{"formula": "CsAsSe3", "sg": "P21", "xc": "r²SCAN", "density [g/cm³]": 4.22, "energy above competing phases [meV/atom]": -14, "cohesive energy [eV/atom]": 2.85}
{"formula": "Mg8IrPd40Sb7", "sg": "I4/mmm", "xc": "r²SCAN", "density [g/cm³]": 9.71, "energy above competing phases [meV/atom]": 47, "cohesive energy [eV/atom]": 4.05, "states at Fermi level [per eV per atom]": 0.40}
{"formula": "α-WB", "sg": "I41/amd", "experimental value": "density 15.2 g/cm³ (298 K), cohesive energy 7.73 eV per atom (tetragonal, atomization energy from thermochemical data at 298 K)", "xc": "r²SCAN", "density [g/cm³]": 15.63, "energy above competing phases [meV/atom]": -62, "cohesive energy [eV/atom]": 7.46, "states at Fermi level [per eV per atom]": 0.28}
{"formula": "CaGd2O4", "sg": "Pnma", "xc": "r²SCAN", "density [g/cm³]": 7.02, "energy above competing phases [meV/atom]": 75, "cohesive energy [eV/atom]": 6.57}
{"formula": "CdI2-type HfS2", "experimental value": "density 6.18 g/cm³ (pycnometry)", "xc": "r2SCAN+rVV10", "density [g/cm³]": 6.02, "energy above competing phases [meV/atom]": -87, "cohesive energy [eV/atom]": 6.10}
{"formula": "BiSbS3", "sg": "Pnma", "xc": "r2SCAN+D4", "density [g/cm³]": 5.67, "energy above competing phases [meV/atom]": 2}
{"formula": "CaNi3Al2", "sg": "P6/mmm", "xc": "r2SCAN+rVV10", "density [g/cm³]": 5.06, "energy above competing phases [meV/atom]": 16, "cohesive energy [eV/atom]": 4.54, "states at Fermi level [per eV per atom]": 0.41}
{"formula": "CaGeN", "sg": "R-3m", "xc": "r²SCAN", "density [g/cm³]": 3.87, "energy above competing phases [meV/atom]": 84, "cohesive energy [eV/atom]": 4.31}
{"formula": "Ni5RhIn3PbSn2", "sg": "Pmm2", "xc": "r²SCAN", "density [g/cm³]": 9.26, "energy above competing phases [meV/atom]": 56, "cohesive energy [eV/atom]": 3.94, "states at Fermi level [per eV per atom]": 0.55}
{"formula": "Li4WO5", "sg": "I4", "xc": "r²SCAN", "density [g/cm³]": 5.48, "energy above competing phases [meV/atom]": 30, "cohesive energy [eV/atom]": 5.21}
{"formula": "Gd3In5O12", "sg": "Ia-3d", "xc": "BEEF-vdW", "density [g/cm³]": 7.02, "energy above competing phases [meV/atom]": 76}
{"formula": "La24GaAl7O48", "sg": "Cm", "xc": "HSE", "density [g/cm³]": 5.84, "energy above competing phases [meV/atom]": 18}
{"formula": "NiIrSi", "sg": "F-43m", "xc": "OFR2", "density [g/cm³]": 11.55, "states at Fermi level [per eV per atom]": 0.40}
{"formula": "Lu2CoRu3", "sg": "R-3m", "xc": "r²SCAN", "density [g/cm³]": 11.98, "energy above competing phases [meV/atom]": 16, "cohesive energy [eV/atom]": 5.72, "states at Fermi level [per eV per atom]": 0.65}
{"formula": "BaCaPrBiO6", "sg": "P-1", "xc": "r²SCAN", "density [g/cm³]": 6.51, "energy above competing phases [meV/atom]": 61}
{"formula": "BiNiO(AsO4)", "sg": "P-1", "xc": "r2SCAN+U", "density [g/cm³]": 6.71, "energy above competing phases [meV/atom]": -12}
{"formula": "GeNbTe6", "sg": "P-1", "xc": "r2SCAN+rVV10", "density [g/cm³]": 6.58, "cohesive energy [eV/atom]": 3.47, "states at Fermi level [per eV per atom]": 0.276}
{"formula": "Ba7PbW16O48", "sg": "C2/m", "xc": "GGA-PBEsol", "density [g/cm³]": 7.60}
{"formula": "ZrCu2P2", "sg": "P-3m1", "xc": "GGA-PBEsol", "density [g/cm³]": 6.20, "energy above competing phases [meV/atom]": -36, "states at Fermi level [per eV per atom]": 0.14}
{"formula": "Ba2NiOsO6", "sg": "P-3m1", "xc": "r²SCAN", "density [g/cm³]": 7.72, "energy above competing phases [meV/atom]": -20, "cohesive energy [eV/atom]": 5.46, "states at Fermi level [per eV per atom]": 0.55}
{"formula": "TaMn2", "sg": "Cm", "case": "without spin polarization", "xc": "r²SCAN", "density [g/cm³]": 12.45, "cohesive energy [eV/atom]": 4.66, "states at Fermi level [per eV per atom]": 1.385}
{"formula": "CdGaSnSb3", "sg": "Imm2", "xc": "r2SCAN+rVV10", "density [g/cm³]": 5.68, "energy above competing phases [meV/atom]": 47, "cohesive energy [eV/atom]": 2.76, "states at Fermi level [per eV per atom]": 0.03}
{"formula": "AgBi15V16O64", "sg": "I-4m2", "case": "no spin", "xc": "r²SCAN", "density [g/cm³]": 6.21, "cohesive energy [eV/atom]": 5.11}
{"formula": "Pb3TiO5", "sg": "P21", "xc": "r2SCAN+rVV10", "density [g/cm³]": 8.02, "energy above competing phases [meV/atom]": 47, "cohesive energy [eV/atom]": 5.13}
{"formula": "Sc2Rh6B", "sg": "Fm-3m", "xc": "r²SCAN", "density [g/cm³]": 9.44, "energy above competing phases [meV/atom]": -76, "cohesive energy [eV/atom]": 6.02, "states at Fermi level [per eV per atom]": 0.59}
{"formula": "Ti2Nb2C3", "sg": "C2/m", "xc": "r²SCAN", "density [g/cm³]": 6.25, "energy above competing phases [meV/atom]": 11, "cohesive energy [eV/atom]": 7.25, "states at Fermi level [per eV per atom]": 0.32}
{"formula": "Mn3Ru", "sg": "Cmcm", "xc": "r²SCAN", "density [g/cm³]": 7.96, "energy above competing phases [meV/atom]": 19, "cohesive energy [eV/atom]": 4.13, "states at Fermi level [per eV per atom]": 0.62}
{"formula": "YTa2N4", "sg": "Pnma", "xc": "r²SCAN", "density [g/cm³]": 10.26, "energy above competing phases [meV/atom]": 75, "cohesive energy [eV/atom]": 7.07, "states at Fermi level [per eV per atom]": 0.28}
{"formula": "ordered FeGa0.25Al0.75", "sg": "Pmmm", "xc": "r²SCAN", "density [g/cm³]": 6.09, "energy above competing phases [meV/atom]": -4, "cohesive energy [eV/atom]": 4.26, "states at Fermi level [per eV per atom]": 0.22}
{"formula": "CoAl24B7N32", "sg": "P1", "xc": "PBE0", "density [g/cm³]": 3.30, "energy above competing phases [meV/atom]": 214}
{"formula": "antiperovskite La3SnC", "xc": "r2SCAN+rVV10", "density [g/cm³]": 6.46, "energy above competing phases [meV/atom]": -22, "cohesive energy [eV/atom]": 5.40, "states at Fermi level [per eV per atom]": 0.48}
{"formula": "LiPbF3", "sg": "R3c", "xc": "r²SCAN", "density [g/cm³]": 7.34, "energy above competing phases [meV/atom]": 10, "cohesive energy [eV/atom]": 4.20}